{"compound": "Al3Ni2Ru", "space_group": "#164", "system": "(11-20) in-plane biaxial strain of +0.75%", "method": "HSE06", "calculated bandgap energy [eV]": 0.00}
{"compound": "Cr2Sc2Sr3As2O5", "space_group": "#139", "system": "cell parameters taken from Ba3Sc2Cr2As2O5", "method": "GGA-PBEsol", "nearest-neighbor distance averaged over all atoms [Å]": 2.320, "Sr-site bond distance averaged over the first neighbor shell [Å]": 2.847}
{"compound": "IrCoGa2", "space_group": "P4/mmm", "method": "HSE06", "calculated bandgap energy [eV]": 0.00}
{"compound": "MnMg2As2O8", "space_group": "#2", "method": "HSE06", "net spin moment [Bohr magnetons per atom]": 0.38}